{"compound": "NbZrC", "space_group": "P3m1", "method": "r2SCAN meta-GGA", "volume [Å^3/atom]": 15.5}
{"compound": "MgCd2Zn3Te6", "space_group": "P3m1, No. 156", "method": "r2SCAN meta-GGA", "volume [Å^3/atom]": 31.6}
{"compound": "TaRhNi4", "space_group": "F-43m, No. 216", "system": "-1.5% (001) biaxial strain", "method": "r2SCAN meta-GGA", "volumetric mass density [g/cm³]": 12.26, "mean NN distance [Å]": 2.421, "shortest bond length from Rh to its first coordination sphere [Å]": 2.696, "maximum distance from Rh to its first-shell neighbors [Å]": 2.836, "out-of-plane strain normal to (001) [%]": 1.316}
{"compound": "MgSnF6", "space_group": "Fm-3m, No. 225", "method": "DFT (PBEsol)", "average electron effective mass [m_0]": 0.61}
{"compound": "HgN2", "space_group": "C2/m, No. 12", "method": "r2SCAN meta-GGA", "volume [Å^3/atom]": 25.0}
{"compound": "LiRuBr4", "space_group": "I-4, No. 82", "method": "HSE06 hybrid DFT", "remark": "doubtful: a missing or small moment may come from starting with too little spin, or none; without LO-TO splitting", "highest Γ-point phonon frequency [cm⁻¹]": 297}
{"compound": "Hg2Zn3Se4Te", "space_group": "R3m, No. 160", "method": "HSE06 hybrid DFT", "volume [Å^3/atom]": 26.8}
{"compound": "V5Al", "space_group": "Cmmm", "method": "HSE06 hybrid DFT", "DOS within ~0.2 eV of EF [states/eV per atom]": 0.592}